In2S3 analogue of monolayer α-In2Se3, at +1% biaxial strain, in a form with sixfold metals and the middle anion off-centre, on the polar form's lattice | r²SCAN+rVV10 (remark: not checked against measurements) | ΔE_tot w.r.t. the polar polymorph: 2.90 meV per 5-atom cell
In2O3 analogue of monolayer α-In2Se3, lowest form kept from a search in a 2×1 cell, on the polar form's lattice, space group P-3m1 | r²SCAN+rVV10 (remark: not checked against measurements; the polar form has no barrier to reversal; only roughly relaxed, and may have returned to the polar or another known form) | ΔE_tot w.r.t. the polar polymorph: -364.00 meV per 5-atom cell | magnitude of the vacuum-level difference across it: 0.01 V | thickness measured from the bottom atomic plane to the top atomic plane: 4.39 angstrom
α-In2Se3-type monolayer of In2S2Se (S-In-S-In-Se from the bottom), the polar form is the one with its fourfold metal below, in a form that is polar, but stacked as AbBaC, on the polar form's lattice | r²SCAN+rVV10 (remark: not checked against measurements) | ΔE_tot w.r.t. the polar polymorph: 5.47 meV per 5-atom cell
α-In2Se3-type single layer of AlGaS2Se whose five atomic planes run S, Al, Se, Ga, S from the bottom up, the polar form is the one with its fourfold metal below, in the reversed form with its fourfold metal above, on the polar form's lattice | HSE06 on r²SCAN+rVV10 geometries (remark: not checked against measurements) | ΔE_tot w.r.t. the polar polymorph: -385.90 meV per 5-atom cell | change in electrostatic potential from the vacuum below to the vacuum above: 1.900 V
an α-In2Se3-type monolayer of In2SSe2 (Se-In-S-In-Se from the bottom), in a form with sixfold metals and the middle anion off-centre, on its own relaxed lattice | LDA (remark: not checked against measurements) | ΔE_tot w.r.t. the polar polymorph: 3.09 meV per 5-atom cell
GaInS3 quintuple layer of α-In2Se3 type (S-In-S-Ga-S from the top), the polar form is the one with its fourfold metal below, in the reversed form with its fourfold metal above, on the polar form's lattice | GGA-PBEsol (remark: not checked against measurements) | ΔE_tot w.r.t. the polar polymorph: 440.50 meV per 5-atom cell | change in electrostatic potential from the vacuum below to the vacuum above: 1.287 V
Ga2Te3 analogue of monolayer α-In2Se3, in a form with both metals fourfold, on its own relaxed lattice | LDA (remark: not checked against measurements; rough, as the gap is nearly or fully closed; the gap closes away from the polar form, so it's sensitive to the k-mesh; the polar form is unstable) | ΔE_tot w.r.t. the polar polymorph: -46.44 meV per 5-atom cell
α-In2Se3-type Ga2SSe2 monolayer ordered S-Ga-Se-Ga-Se upward, the polar form is the one with its fourfold metal below, in a form that is polar, but stacked as AbBaC, on its own relaxed lattice | GGA-PBEsol (remark: not checked against measurements) | ΔE_tot w.r.t. the polar polymorph: 4.53 meV per 5-atom cell